| Formula | System | Functional | Remark | Result |
|---|---|---|---|---|
| near-interface C dangling bond (top-layer C_Si, three C–C back bonds) in model 4 of polar-face 4H-SiC/SiO2 | 0.9 Å into the 4H-SiC from interface 1, the Si face, (0001), of 4H-SiC against SiO2, total charge 0, reaction: C• + H2S → C-SH + H | r2SCAN + transition-state theory with a kT/h prefactor | one path at one site in one model; the released atom ends up bonded, not free; not checked against measurements | log10 of the zero-point-corrected forward rate per second (at 125 °C) 2.3; log10 of the zero-point-corrected forward rate per second (at 400 °C) 6.9; log10 of the zero-point-corrected reverse rate per second (at 125 °C) -13.9; log10 of the zero-point-corrected reverse rate per second (at 400 °C) -2.7 |
| Si DB with Si_2O backbonding near the SiO2/Si(001) interface | 1.2 Å into the Si from interface 1, total charge 0, reaction: Si-H + HF → Si-F + H2 | r2SCAN+rVV10 + transition-state theory with a kT/h prefactor | one path at one site in one model; the reactants have a lower arrangement; not checked against measurements | log10 of the zero-point-corrected forward rate per second (at 125 °C) 1.3; log10 of the zero-point-corrected forward rate per second (at 400 °C) 6.3 |
| regular Si-O bond near the interface of SiO2 on Si0.75Ge0.25(001) strained to Si | 0.6 Å into the Si0.75Ge0.25 from interface 1, total charge 0, reaction: Si-O + H2O → Si-OH + H-O | r2SCAN+rVV10 + transition-state theory with a kT/h prefactor | one path at one site in one model; not checked against measurements | log10 of the zero-point-corrected forward rate per second (at 125 °C) -6.0; log10 of the zero-point-corrected forward rate per second (at 400 °C) 2.0 |
| normal O site near the interface of an amorphous SiO2 film on amorphous InGaZnO4 | 5.6 Å into the amorphous SiO2 from interface 2, total charge +1, reaction: among the atoms of O-H, a step that breaks O-H and forms O-H | r2SCAN + transition-state theory with a kT/h prefactor | one path at one site in one model; a more direct path may be much lower; not checked against measurements | log10 of the zero-point-corrected forward rate per second (at 125 °C) 8.2; log10 of the zero-point-corrected forward rate per second (at 400 °C) 10.3 |